Calculated properties

We ran DFT-PBEsol on SrCaBi (#139) and found that its ΔEf is -0.73 eV/atom.
When Ge2S3Se (#44) is calculated with DFT-PBEsol, the ΔEf is -0.25 eV/atom.
When TaW2N3 (I4/mmm) is calculated with PET-OMat-S (machine-learned potential), the ΔEf is -0.34 eV/atom.
We ran MACE-MPA-0 (machine-learned potential) on LiInO2 (R-3m) and found that its ΔEf is -1.84 eV/atom.
We ran DFT-PBEsol on Cs2PdAgF6 (#225) and found that its ΔEf is -1.90 eV/atom.
When Zr2Sn3S5Se5 (#156) is calculated with DFT (LDA), the ΔEf is -0.93 eV/atom.
We ran DFT-PBE on a 2D sheet of HfTeSe2 and found that its ΔEf is -0.90 eV/atom.
We ran DFT-PBEsol on ZnAg7 (#25) and found that its ΔEf is -0.01 eV/atom.
When half-Heusler VFeSb is calculated with WC, the ΔEf is -0.17 eV/atom.
We ran DFT-r2SCAN on YPbPS (#123) and found that its ΔEf is -1.24 eV/atom.
We ran DFT-PBE on SnZrS3 (#160) (remark: doubtful: it includes the strain energy of another functional's geometry) and found that its ΔEf is -0.98 eV/atom.
We ran DFT-PBEsol on HfGe3O8 (#8) and found that its ΔEf is -2.04 eV/atom.